- In2BAlN4 (I-4, no. 82), ε_biax = +2% in the (001) plane, all other strains zero: HSE calculated E_gap 2.3 eV
- indium gallium aluminum oxide (In2GaAlO6) (P-6m2, no. 187), under biaxial strain of -1.5% in the (0001) plane: GGA-PBEsol calculated E_gap 1.7 eV
- 1T-HfS2 (P-3m1): PW91 calculated E_gap 0.8 eV; vs lab value: band gap = 1.96 eV (n-type)
- GeSi2 (P-3m1, no. 164), under biaxial strain of -3.6% in the (0001) plane: GGA-PBEsol calculated E_gap 0.0 eV
- Ge3Si3N8 (Pm, no. 6): HSE calculated E_gap 5.0 eV
- molybdenum rhenium sulfide (MoReS4) (P-6m2, no. 187), fixed MoReSe4 cell: LAK calculated E_gap 0.0 eV
- MnB4 (Immm), spins alternating (001) planes: GGA-PBE calculated E_gap 0.0 eV
- ZrSSe, atomically thin sheet: HSE calculated E_gap 1.3 eV